harmonic transition-state theory on RPBE//rev-vdW-DF2 run on ligand-loss step (cyclo[C(CH2CH2)CHCHCHCH])Ir(COD)(ad) → cyclo[C(CH2CH2)CHCHCHCH](ad) + Ir(COD)(ad) on the (100) facet of Ir, cod: 1,5-cyclooctadiene (remark: close to its periodic image, so may depend on the cell's size; the barrier may be far too high, as the path may not begin at the reactant's lowest pose; no saddle, as the path falls straight to the products) finished: log10 k_b (s⁻¹ per site, unit coverages) at 300 °C = -3.7
harmonic transition-state theory on r2SCAN+rVV10//rev-vdW-DF2 run on step H2O* → OH* + H* on hfac-precovered Rh(211) (1.7 hfac/nm²), 1.78 nm² cell, hfac: hexafluoroacetylacetonate (remark: the same calculation in rev-vdW-DF2 missed its lab check on clean surfaces' barriers; the layer has a lower arrangement that the search missed; counts from the reactant's rearranged layer; the search may have missed a lower arrangement of the layer; the slab's lower magnetic state isn't used) finished: log10 k_b (s⁻¹ per site, unit coverages) at 300 °C = 2.1